When the (10-10) MAX-phase GaV2C surface (10.0 Å thick film) is calculated with rev-vdW-DF2, the E_vac − EF is 4.12 eV.